DFT results

2H-AlN, complex of a Ge-on-Al substitution and a Si-on-Al substitution, +1 charge state, S = 1/2, symmetry close to Cs
functional: r²SCAN on HSE06 geometries
remark: this charge is never the stable one
net spin on all the Al atoms: 0.09 electrons
net spin on all the Ge atoms: 0.31 electrons
net spin on all the N atoms: 0.57 electrons
net spin on all the Si atoms: 0.02 electrons

alpha-Al2O3 in R-3c, Os-on-Al substitution, q = +3, S = 1, approximate C1 symmetry
functional: DD-PBE0 on HSE06 geometries
net spin on all the Al atoms: 0.04 electrons
net spin on all the O atoms: 0.62 electrons
net spin on all the Os atoms: 1.34 electrons